K4HfCS6(010) surface (Imm2), 17.0 Å film by optB86b-vdW (remark: doubtful: it includes the strain energy of another functional's geometry) → surface energy 0.33 J/m²
NbN(110) surface (I4_1md), 4.1 Å film by PW91 (remark: doubtful: it includes the strain energy of another functional's geometry) → surface energy 2.59 J/m²
CoCuAl2(010) surface (Cmmm), 9.8 Å film by r²SCAN (remark: doubtful: it includes the strain energy of another functional's geometry) → surface energy 2.11 J/m²
ordered Ta0.5Nb0.5C(110) surface (P4/mmm), 6.7 Å film by GGA-PBEsol → surface energy 1.76 J/m²